Crystal & Case & Method & Remark & Result \\
\hline
gas-phase reaction IrCp(CO)(PF3) → IrCp(CO) + PF3 & - & a collision-limit estimate on ωB97M-V//PBE0-D3(BJ) & not checked against measurements; a ground state's spin is unsure & log₁₀ of the upper-bound high-pressure-limit rate coefficient in s⁻¹ at 200 °C -11.4; log₁₀ of the upper-bound high-pressure-limit rate coefficient in s⁻¹ at 300 °C -6.0; log₁₀ of the upper-bound high-pressure-limit rate coefficient in s⁻¹ at 400 °C -2.2 \\
gas-phase reaction [MnBr2]2 → 2 MnBr2 & - & a collision-limit estimate on PBE0-D3(BJ) & not checked against measurements; a ground state's spin is unsure & log₁₀ of the upper-bound high-pressure-limit rate coefficient in s⁻¹ at 200 °C 2.4; log₁₀ of the upper-bound high-pressure-limit rate coefficient in s⁻¹ at 300 °C 5.2; log₁₀ of the upper-bound high-pressure-limit rate coefficient in s⁻¹ at 400 °C 7.1 \\
the gas-phase reaction ScCl3(PH3) → ScCl3 + PH3 & - & a collision-limit estimate on CCSD(T)//PBE0-D3(BJ) & not checked against measurements & log₁₀ of the upper-bound high-pressure-limit rate coefficient in s⁻¹ at 200 °C 6.7; log₁₀ of the upper-bound high-pressure-limit rate coefficient in s⁻¹ at 300 °C 8.5; log₁₀ of the upper-bound high-pressure-limit rate coefficient in s⁻¹ at 400 °C 9.8 \\
gas-phase reaction ZrF2Cl2 → ZrFCl2 + F & - & a collision-limit estimate on PBE0-D3(BJ) & not checked against measurements & log₁₀ of the upper-bound high-pressure-limit rate coefficient in s⁻¹ at 200 °C -51.6; log₁₀ of the upper-bound high-pressure-limit rate coefficient in s⁻¹ at 300 °C -39.6; log₁₀ of the upper-bound high-pressure-limit rate coefficient in s⁻¹ at 400 °C -31.2 \\
gas-phase reaction YCp2(NiPr2) → YCp2 + NiPr2 & - & a collision-limit estimate on ωB97M(2)//PBE0-D3(BJ) & not checked against measurements & log₁₀ of the upper-bound high-pressure-limit rate coefficient in s⁻¹ at 200 °C -18.3; log₁₀ of the upper-bound high-pressure-limit rate coefficient in s⁻¹ at 300 °C -11.4; log₁₀ of the upper-bound high-pressure-limit rate coefficient in s⁻¹ at 400 °C -6.6 \\
gas-phase reaction Mn(triaz)2 → Mn(triaz) + triaz & triaz: 1,3-diisopropyltriazenido & a collision-limit estimate on ωB97M-V//PBE0-D3(BJ) & not checked against measurements & log₁₀ of the upper-bound high-pressure-limit rate coefficient in s⁻¹ at 200 °C -23.0; log₁₀ of the upper-bound high-pressure-limit rate coefficient in s⁻¹ at 300 °C -15.3; log₁₀ of the upper-bound high-pressure-limit rate coefficient in s⁻¹ at 400 °C -9.9 \\
the gas-phase reaction SnF3Cl → SnF2Cl + F & - & a collision-limit estimate on r2SCAN-D4//PBE0-D3(BJ) & not checked against measurements & log₁₀ of the upper-bound high-pressure-limit rate coefficient in s⁻¹ at 200 °C -30.9; log₁₀ of the upper-bound high-pressure-limit rate coefficient in s⁻¹ at 300 °C -22.5; log₁₀ of the upper-bound high-pressure-limit rate coefficient in s⁻¹ at 400 °C -16.5 \\
gas-phase reaction InBr3(thf) → InBr3 + THF & thf: tetrahydrofuran & a collision-limit estimate on ωB97M(2)//PBE0-D3(BJ) & not checked against measurements & log₁₀ of the upper-bound high-pressure-limit rate coefficient in s⁻¹ at 200 °C 6.3; log₁₀ of the upper-bound high-pressure-limit rate coefficient in s⁻¹ at 300 °C 8.4; log₁₀ of the upper-bound high-pressure-limit rate coefficient in s⁻¹ at 400 °C 9.8 \\
the gas-phase reaction Si(OMe)3(acac) → Si(OMe)2(acac) + OMe & acac: acetylacetonato & a collision-limit estimate on CCSD(T)//PBE0-D3(BJ) & not checked against measurements & log₁₀ of the upper-bound high-pressure-limit rate coefficient in s⁻¹ at 200 °C -12.9; log₁₀ of the upper-bound high-pressure-limit rate coefficient in s⁻¹ at 300 °C -7.2; log₁₀ of the upper-bound high-pressure-limit rate coefficient in s⁻¹ at 400 °C -3.3 \\
the gas-phase reaction Pt(C5Me5)Me3 → Pt(C5Me5)Me2 + Me & - & a collision-limit estimate on ωB97M-V//PBE0-D3(BJ) & not checked against measurements & log₁₀ of the upper-bound high-pressure-limit rate coefficient in s⁻¹ at 200 °C -4.9; log₁₀ of the upper-bound high-pressure-limit rate coefficient in s⁻¹ at 300 °C -0.8; log₁₀ of the upper-bound high-pressure-limit rate coefficient in s⁻¹ at 400 °C 2.1 \\
gas-phase reaction Ta(NtBu)Et3 → Ta(NtBu)Et2 + Et & - & a collision-limit estimate on r2SCAN-D4//PBE0-D3(BJ) & not checked against measurements & log₁₀ of the upper-bound high-pressure-limit rate coefficient in s⁻¹ at 200 °C -12.2; log₁₀ of the upper-bound high-pressure-limit rate coefficient in s⁻¹ at 300 °C -6.7; log₁₀ of the upper-bound high-pressure-limit rate coefficient in s⁻¹ at 400 °C -2.8 \\
gas-phase reaction AlEt3(AsH3) → AlEt3 + AsH3 & - & a collision-limit estimate on ωB97M(2)//PBE0-D3(BJ) & not checked against measurements; at the collision or kT/h limit & log₁₀ of the upper-bound high-pressure-limit rate coefficient in s⁻¹ at 200 °C 13.0 \\